Computed values

Crystal  measured  Method  Mass per unit volume [g/cc]  Decomposition energy ΔE_d (compound minus competing phases) [meV per atom]  Cohesive energy of the solid [eV per atom]
cubic potassium tantalate  density 7.022 g/cm³ (cubic perovskite, calculated from crystal structure)  DFT-r2SCAN  7.01  -86  6.39